Calculated properties

RPBE gives off-center C_Cu in Cu2Al3 [P-3m1, no. 164] (remark: not checked against measurements; a lower pair with a displaced host atom isn't counted; may depend on the cell's size) a formation energy relative to that of C's most stable site (extreme Cu-rich limit, where a native defect costs no energy) of 0.03 eV.
RPBE gives the C-vacancy pair (C_i–V_Cu) in Cu [Fm-3m, no. 225] (remark: not checked against measurements) a formation energy relative to that of C's most stable site of 0.94 eV.